crystal; space group; case; method; remark; result
Hf2N2Se; Immm; -; r2SCAN+D3(BJ); -; "reciprocal of the direction-averaged inverse hole effective mass 0.389 m₀; energy relative to the P63/mmc phase 58.74 meV atom⁻¹"
HfMo3N4; I4/mmm; -; r2SCAN+D3(BJ); -; mean density of states in a window of roughly ±0.2 eV centred on EF 0.624 states/eV per atom
ordered Mg0.5Zn0.5Au; P4/mmm; -; DFT (r2SCAN); -; cell volume per atom 16.5 Å³ per atom
AlGaNAs; Pmn21; -; PBEsol+D4; -; computed band gap 0.00 eV
AgRu2Mo; P4/mmm; -; HISS+SOC; -; computed band gap 0.00 eV
HgAu2GeTe4; I-42m; +0.5% uniaxial strain along [100]; DFT (r2SCAN); -; "unit cell dimension c 12.36 Å; ρ 7.709 g cm⁻³; mean nearest-neighbour (NN) spacing 2.700 Å; min. Te–1NN distance 2.656 Å; longest Te bond length in the first coordination shell 2.883 Å; average transverse strain -0.212 %"
CdGeBr4; C2/m; -; LC-ωPBE; doubtful: the step to a band edge, which was taken from another method's bands, may not hold here; computed band gap 8.01 eV
Li4HfS4; I-42m; -; DFT (r2SCAN); -; formation enthalpy -1.55 eV per atom
MgY2Sc; P4/mmm; -; DFT (PBEsol); doubtful: it relaxed to a cell whose proportions differ from the given one's by over 8%; lowest zone-center optical phonon frequency (negative if imaginary) 87.67 cm⁻¹
Al3PtZr3Ge2; P-62m; -; PET-OMat-S (machine-learned potential); -; formation enthalpy -0.77 eV per atom
Al4CuSi; I41/amd; -; LAK; doubtful: it includes the strain energy of another functional's geometry; formation enthalpy 0.03 eV per atom
SnNiCuSc; F-43m; -; DFT (r2SCAN); -; formation enthalpy -0.46 eV per atom